Calculated properties

We ran r²SCAN+D3(BJ) on C2H6Br2SSe (space group P21/c) (at 1 GPa) and found that its longest C–X distance (X = first-shell neighbor) is 1.090 Å and its volume change is -6.875 %.